Calculated properties

PdF5 (C2/c), neutral fluorine self-interstitial, supercell size: 36 atoms / r2SCAN / density of electronic states g(E) within roughly 0.4 eV on either side of the Fermi level 0.724 states/eV per atom
AlNbHf2(010) slab (Cmcm), 4.9 Å thick layer / r2SCAN / vacuum work function 3.44 eV
Ti6N (P-31m), neutral vacant titanium site, supercell size: 28 atoms / HSE06 / density of electronic states g(E) within roughly 0.4 eV on either side of the Fermi level 0.518 states/eV per atom
In6P2As3Sb (P3m1), neutral antimony-on-indium antisite defect (site 3 of 6), 36-atom supercell, referenced to the pure elements / r2SCAN+SOC (remark: doubtful: it includes the strain energy of another functional's geometry) / formation enthalpy 0.38 eV
ZnAuLaAs2(11-20) slab (P3m1), 6.5 Å thick layer / HSE06 / electron affinity 3.41 eV
SnCoMg2(0001) slab (P63/mmc), 8.6 Å thick layer / PBEsol / vacuum work function 3.06 eV
InLa3O3 (C2/m), neutral vacant oxygen site (site 2 of 3), supercell size: 28 atoms / HISS+SOC (remark: doubtful) / density of electronic states g(E) within roughly 0.4 eV on either side of the Fermi level 0.170 states/eV per atom
Ti4MoC4N (R-3m), neutral H interstitial, 40-atom cell / optB86b-vdW / density of electronic states g(E) within roughly 0.4 eV on either side of the Fermi level 0.296 states/eV per atom